Computed values

The V_Ga–Mn_Ga center in wurtzite GaN (#186) (charge +1, spin 2, about C1 symmetry, nucleus: Ga with 4 N at 1.93 to 1.95 Å, 5.17 Å from the atom with the most spin) was studied in PBEsol on HSE06 geometries (remark: a state with opposed spins is lower; the ground state is unsure; the isotropic part lacks core polarization), where its A_iso(⁶⁹Ga) equals -19.8 MHz and its ⁶⁹Ga anisotropic hyperfine parameter b (A∥ = a + 2b) equals -0.48 MHz.